Calculated properties

When Li2GeMoN4 (space group I-4, no. 82) is calculated with HSE06, the calculated lowest direct bandgap is 2.924 eV.

We ran LDA+SOC on Na2MgZnAs2 (space group P-4m2) and found that its conduction-band effective mass is 0.05 m_0.

When In2TeS4 (space group C2/m, no. 12) (-0.75% biaxial strain in the (001) plane) is calculated with PBEsol+D3(BJ) (remark: doubtful: it relaxed to a cell whose proportions differ from the given one's by over 8%), the calculated lowest direct bandgap is 1.192 eV.

When CdLiNaO2 (space group P3m1, no. 156) is calculated with r2SCAN, the length of lattice vector a is 3.383 Å, the c-axis lattice parameter is 6.239 Å, the ρ is 4.680 g/cm3 and the nearest-neighbor distance averaged over all atoms is 2.144 Å.

We ran r²SCAN+D3(BJ)-ATM on Sc2BiLaO6 (space group R3, no. 146) and found that its static dielectric constant κ is 43.

We ran r2SCAN on InBiSe2 (space group R3m) and found that its lowest zone-center optical phonon frequency (negative if imaginary) is 46.57 1/cm.

We ran r²SCAN+SOC on Al2AgPt2Ru (space group P-4m2, no. 115) and found that its mean density of states in a window of roughly ±0.2 eV centred on E_F is 0.645 states/eV per atom.

We ran r²SCAN+rVV10 on ScK2SbTeS3 (space group Pm, no. 6) and found that its conduction-band effective mass is 0.44 m_0.